Simulation summary

vanadium monoselenide [No. 63] by PBEsol => theoretical widest gap in the density of states around EF 0.260 eV, theoretical gap between the highest occupied and lowest unoccupied levels 0.260 eV
LaHfNbN3 [P21/m], (100) surface, 11.1 Å film by HSE03 (remark: doubtful: it includes the strain energy of another functional's geometry) => γ_surf 2.19 J m⁻²
CdHgTe2 [Pnma], (001) surface, 12.0 Å film by r²SCAN => EA 3.76 eV
Ta4Nb3VC8 [No. 10], neutral point defect C_i, 32-atom supercell by r²SCAN => average DOS within approximately ±0.4 eV of the Fermi level 0.341 states/eV per atom
rhombohedral dichromium triselenide [No. 148], point defect Co_Cr (site 2 of 3), 12.5% Co-doped by r²SCAN => unit-cell parameter a 6.308 Å, cell length c 17.27 Å, avg. dopant–NN distance (6 neighbors) 2.476 Å, lattice volume change on a per-atom basis -2.988 %
BaIn2O4 [I41/amd], N substituting for O, 1 in 16 by PBEsol => net spin magnetisation per cell 0.999 Bohr magnetons, largest local spin magnetic moment μ_spin 0.521 Bohr magnetons
Pd6InSb [No. 187], point defect Pb_In, sublattice concentration 1/6 by HSEsol => average DOS within approximately ±0.4 eV of the Fermi level 0.291 states/eV per atom
YSeO3F [No. 14] by LDA (remark: doubtful: it includes the strain energy of another functional's geometry) => formation energy per atom -2.59 eV per atom
Ti2Mo2Ru [No. 139] by PET-MAD-S 1.6 (machine-learned potential) => B0 164 GPa
LaHI2, neutral point defect V_H in a sheet, 64-atom supercell by r²SCAN+D3(BJ)-ATM => EA 3.47 eV
Cs2Mg2KTlTe4 [Cm] by AM05 (remark: doubtful) => harmonic average of the effective mass of holes over crystal directions 0.712 m_e
tetragonal perovskite strontium hafnate, point defect Na_Hf, 12.5% Na-doped by GAM => theoretical widest gap in the density of states around EF 4.263 eV, theoretical gap between the highest occupied and lowest unoccupied levels 0.000 eV; vs observed: undoped SrHfO3 (cubic perovskite, Pm-3m): band gap = 6.1 eV